First-principles data

amorphous Al56Si44 oxide by r2SCAN+rVV10 (remark: a learned potential made the glass) → average Born dynamical charge of aluminum 2.74 e, average Born dynamical charge of oxygen -1.71 e, average Born dynamical charge of silicon 3.20 e
amorphous B46C15N10H29 (at.%, 2.484 g/cc) by r2SCAN+rVV10 (remark: a learned potential made the glass; the glass is under strong stress) → average Born dynamical charge of boron 0.80 e, average Born dynamical charge of carbon -1.16 e, average Born dynamical charge of hydrogen 0.05 e, average Born dynamical charge of nitrogen -2.00 e
amorphous As40Te34Se26 by r2SCAN+rVV10 (remark: a learned potential made the glass) → average Born dynamical charge of arsenic 1.26 e, average Born dynamical charge of selenium -1.30 e, average Born dynamical charge of tellurium -0.49 e
amorphous (In2O3)0.481(GeO2)0.326(ZnO)0.193 by r2SCAN+rVV10 (remark: a learned potential made the glass) → average Born dynamical charge of germanium 3.46 e, average Born dynamical charge of indium 3.27 e, average Born dynamical charge of oxygen -2.05 e, average Born dynamical charge of zinc 2.17 e
amorphous (HfO2)0.647(Al2O3)0.116(ZrO2)0.197(Nb2O5)0.04 by r2SCAN+rVV10 (remark: a learned potential made the glass) → average Born dynamical charge of aluminum 3.04 e, average Born dynamical charge of hafnium 4.96 e, average Born dynamical charge of niobium 5.54 e, average Born dynamical charge of oxygen -2.39 e, average Born dynamical charge of zirconium 5.05 e
amorphous (SiO2)0.63(CaO)0.14(ZnO)0.12(ZrO2)0.11 by r2SCAN+rVV10 (remark: a learned potential made the glass) → average Born dynamical charge of calcium 2.39 e, average Born dynamical charge of oxygen -1.78 e, average Born dynamical charge of silicon 3.23 e, average Born dynamical charge of zinc 2.04 e, average Born dynamical charge of zirconium 4.40 e
amorphous (SnO2)0.658(Al2O3)0.268(In2O3)0.074 by r2SCAN+rVV10 (remark: a learned potential made the glass) → average Born dynamical charge of aluminum 2.91 e, average Born dynamical charge of indium 3.34 e, average Born dynamical charge of oxygen -2.01 e, average Born dynamical charge of tin 4.05 e
amorphous In63Sn23Si8W6 oxide by r2SCAN+rVV10 (remark: a learned potential made the glass) → average Born dynamical charge of indium 3.35 e, average Born dynamical charge of oxygen -2.08 e, average Born dynamical charge of silicon 3.33 e, average Born dynamical charge of tin 4.03 e, average Born dynamical charge of tungsten 5.40 e
amorphous (Al2O3)0.442(ZnO)0.295(Na2O)0.109(SiO2)0.155 by r2SCAN+rVV10 (remark: a learned potential made the glass) → average Born dynamical charge of aluminum 2.64 e, average Born dynamical charge of sodium 1.10 e, average Born dynamical charge of oxygen -1.79 e, average Born dynamical charge of silicon 3.10 e, average Born dynamical charge of zinc 2.03 e
amorphous (Al2O3)0.95(Ta2O5)0.05 by r2SCAN+rVV10 (remark: a learned potential made the glass) → average Born dynamical charge of aluminum 2.80 e, average Born dynamical charge of oxygen -1.87 e, average Born dynamical charge of tantalum 5.00 e
amorphous Zr0.64Y0.36O1.324N0.331 by r2SCAN+rVV10 (remark: a learned potential made the glass) → average Born dynamical charge of nitrogen -3.21 e, average Born dynamical charge of oxygen -2.62 e, average Born dynamical charge of yttrium 3.88 e, average Born dynamical charge of zirconium 4.89 e
amorphous (B2O3)0.57(Li2O)0.35(Al2O3)0.08 by r2SCAN+rVV10 (remark: a learned potential made the glass) → average Born dynamical charge of aluminum 2.67 e, average Born dynamical charge of boron 2.15 e, average Born dynamical charge of lithium 1.06 e, average Born dynamical charge of oxygen -1.58 e
amorphous Ta64Zr20Ti16 oxide by r2SCAN+rVV10 (remark: a learned potential made the glass) → average Born dynamical charge of oxygen -2.54 e, average Born dynamical charge of tantalum 6.19 e, average Born dynamical charge of titanium 4.98 e, average Born dynamical charge of zirconium 5.53 e
amorphous La0.9Zr0.1O0.791N0.506 by r2SCAN+rVV10 (remark: a learned potential made the glass) → average Born dynamical charge of lanthanum 3.96 e, average Born dynamical charge of nitrogen -3.44 e, average Born dynamical charge of oxygen -2.81 e, average Born dynamical charge of zirconium 3.93 e
amorphous (ZrO2)0.913(Y2O3)0.087 by r2SCAN+rVV10 (remark: a learned potential made the glass) → average Born dynamical charge of oxygen -2.56 e, average Born dynamical charge of yttrium 3.98 e, average Born dynamical charge of zirconium 5.10 e
amorphous (SnO2)0.71(SiO2)0.29 by r2SCAN+rVV10 (remark: a learned potential made the glass) → average Born dynamical charge of oxygen -1.90 e, average Born dynamical charge of silicon 3.41 e, average Born dynamical charge of tin 3.96 e
amorphous (PbO)0.545(Nb2O5)0.164(HfO2)0.242(Bi2O3)0.048 by r2SCAN+rVV10 (remark: a learned potential made the glass) → average Born dynamical charge of bismuth 4.19 e, average Born dynamical charge of hafnium 5.04 e, average Born dynamical charge of niobium 5.63 e, average Born dynamical charge of oxygen -2.61 e, average Born dynamical charge of lead 3.16 e
amorphous B39N26H35 (at.%, 1.960 g/cc) by r2SCAN+rVV10 (remark: a learned potential made the glass) → average Born dynamical charge of boron 1.25 e, average Born dynamical charge of hydrogen -0.02 e, average Born dynamical charge of nitrogen -1.85 e
amorphous Hf0.79Si0.21O1.797N0.135 by r2SCAN+rVV10 (remark: a learned potential made the glass) → average Born dynamical charge of hafnium 4.86 e, average Born dynamical charge of nitrogen -2.85 e, average Born dynamical charge of oxygen -2.34 e, average Born dynamical charge of silicon 3.53 e
amorphous Al37Ta35Hf28 oxide by r2SCAN+rVV10 (remark: a learned potential made the glass) → average Born dynamical charge of aluminum 3.07 e, average Born dynamical charge of hafnium 5.01 e, average Born dynamical charge of oxygen -2.25 e, average Born dynamical charge of tantalum 5.52 e
amorphous (In2O3)0.37(ZnO)0.63 by r2SCAN+rVV10 (remark: a learned potential made the glass) → average Born dynamical charge of indium 3.21 e, average Born dynamical charge of oxygen -2.14 e, average Born dynamical charge of zinc 2.13 e
amorphous Ge25Ga20As6Se49 by r2SCAN+rVV10 (remark: a learned potential made the glass) → average Born dynamical charge of arsenic -0.67 e, average Born dynamical charge of gallium 2.51 e, average Born dynamical charge of germanium 1.93 e, average Born dynamical charge of selenium -1.91 e
amorphous (HfO2)0.464(Al2O3)0.19(ZrO2)0.345 by r2SCAN+rVV10 (remark: a learned potential made the glass) → average Born dynamical charge of aluminum 2.99 e, average Born dynamical charge of hafnium 4.91 e, average Born dynamical charge of oxygen -2.33 e, average Born dynamical charge of zirconium 4.95 e
amorphous Si61B30Zr9 oxide by r2SCAN+rVV10 (remark: a learned potential made the glass) → average Born dynamical charge of boron 2.28 e, average Born dynamical charge of oxygen -1.66 e, average Born dynamical charge of silicon 3.32 e, average Born dynamical charge of zirconium 4.08 e
amorphous Zn52In33Si15 oxide by r2SCAN+rVV10 (remark: a learned potential made the glass) → average Born dynamical charge of indium 3.18 e, average Born dynamical charge of oxygen -2.00 e, average Born dynamical charge of silicon 3.18 e, average Born dynamical charge of zinc 2.10 e
amorphous Hf82Zr10La8 oxynitride with 42% N by r2SCAN+rVV10 (remark: a learned potential made the glass) → average Born dynamical charge of hafnium 4.84 e, average Born dynamical charge of lanthanum 4.47 e, average Born dynamical charge of nitrogen -3.34 e, average Born dynamical charge of oxygen -2.73 e, average Born dynamical charge of zirconium 4.98 e
amorphous (In2O3)0.399(GeO2)0.308(SnO2)0.182(SiO2)0.112 by r2SCAN+rVV10 (remark: a learned potential made the glass) → average Born dynamical charge of germanium 3.49 e, average Born dynamical charge of indium 3.30 e, average Born dynamical charge of oxygen -2.00 e, average Born dynamical charge of silicon 3.27 e, average Born dynamical charge of tin 3.91 e
amorphous (Ta2O5)0.426(Ga2O3)0.213(TiO2)0.361 by r2SCAN+rVV10 (remark: a learned potential made the glass) → average Born dynamical charge of gallium 3.36 e, average Born dynamical charge of oxygen -2.39 e, average Born dynamical charge of tantalum 6.07 e, average Born dynamical charge of titanium 4.89 e
amorphous Si0.92B0.08O0.621N0.893 by r2SCAN+rVV10 (remark: a learned potential made the glass) → average Born dynamical charge of boron 2.12 e, average Born dynamical charge of nitrogen -2.24 e, average Born dynamical charge of oxygen -1.87 e, average Born dynamical charge of silicon 3.25 e
amorphous (TiO2)0.667(HfO2)0.258(Lu2O3)0.075 by r2SCAN+rVV10 (remark: a learned potential made the glass) → average Born dynamical charge of hafnium 5.29 e, average Born dynamical charge of lutetium 4.03 e, average Born dynamical charge of oxygen -2.57 e, average Born dynamical charge of titanium 5.05 e
amorphous (SnO2)0.615(Ga2O3)0.183(WO3)0.201 by r2SCAN+rVV10 (remark: a learned potential made the glass) → average Born dynamical charge of gallium 3.17 e, average Born dynamical charge of oxygen -2.05 e, average Born dynamical charge of tin 4.25 e, average Born dynamical charge of tungsten 5.63 e
amorphous Si0.95Y0.05O0.439N1.024 by r2SCAN+rVV10 (remark: a learned potential made the glass) → average Born dynamical charge of nitrogen -2.34 e, average Born dynamical charge of oxygen -1.98 e, average Born dynamical charge of silicon 3.25 e, average Born dynamical charge of yttrium 3.62 e